{"formula": "antipolar orthorhombic (Pbca) HfO2 with La on 9.38% of the cation sites and P on 9.38% of the cation sites", "case": "stress-free, one quasi-random Hf26La3P3O64 cell", "xc": "HSE06 on r²SCAN+rVV10 geometries", "remark": "not checked against measurements", "calculated band gap (counting any defect levels) [eV]": 5.31}